Calculated properties

## B2 HfRu, -1.5% uniaxial strain along [111]
LAK results
electronic density of states near the Fermi level (within about 0.2 eV): 0.151 states/eV per atom
average Fermi velocity: 7.727 10⁵ m/s
strain energy: 3.138 meV/atom
axial stress under uniaxial loading (tensile positive): -3.757 GPa

## trigonal CoNi2Cu2 (space group P-3m1, #164)
v2-sregTM results
electronic density of states near the Fermi level (within about 0.2 eV): 0.867 states/eV per atom
DOS spin polarization near EF: -62.04 %
largest local spin magnetic moment μ_spin: 1.762 μ_B